r2SCAN+rVV10 predicts that the reaction P-O + NH3 → P-NH2 + H-O of one molecule with one P-O bond in Si32P4O74 supercell representing PSG with Si/P = 8 (transition state of the reaction at one 1.59 Å bond chosen for a low-energy saddle point, where the P under attack has 4 O neighbours and the leaving O has 2 P, its other bond lying at 132° to this one) (remark: the glass is a bond-switching model; the highest of 2 saddles; a higher saddle may lie on the way) has a d(P–O) between the attacked and leaving atoms of 2.15 Å, a distance between the attacked P and the N of the molecule of 1.82 Å, an interatomic distance between the reacting molecule's N and the migrating H of 1.03 Å and an interatomic distance between the departing O and the migrating H of 2.28 Å.